Simulation summary

Compound	Case	Functional	Remark	Result
interstitial-type H defect near the interface of an orthorhombic Hf0.5Zr0.5O2(100) layer on non-crystalline Al2O3	z = 5.4 Å into a-Al2O3 (z = 0 at interface 2), nearest bonded atoms 1 O at q = +1 and 2 Al at q = -1	HISS	one site in one model; a metastable level in HSE06; the same calculation in HSE06 missed its lab check	position of the +1/0 level above the valence-band top of orthorhombic Hf0.5Zr0.5O2 6.26 eV
interface-adjacent O vacancy for o-Hf0.5Zr0.5O2(100) on a-SiO2	3.0 Å deep in the o-phase Hf0.5Zr0.5O2, relative to interface 1	DFT (r2SCAN)	one site in one model; the same calculation in HSE06 missed its lab check	position of the +1/0 level above the valence-band top of orthorhombic Hf0.5Zr0.5O2 3.41 eV; position of the 0/-1 level above the valence-band top of orthorhombic Hf0.5Zr0.5O2 4.24 eV; position of the -1/-2 level above the valence-band top of orthorhombic Hf0.5Zr0.5O2 4.32 eV